Computed values

| formula | system | method | remark | infrared intensity (per cell, field normal to the surface) [km/mol] |
|---|---|---|---|---|
| α-cristobalite SiO₂(101) surface with 4.9 single silanol groups per nm² | band of the bend of SH bonded to Hf (one mode per cell) at the reacting site after the step O-HfI3* + H2S → O-HfI2(SH)* + HI (earlier: HfI4 binds at O-H and loses I as HI), 1.6 nm² per periodic cell | rev-vdW-DF2 | not checked against measurements; the product may have lower forms | 0.9 |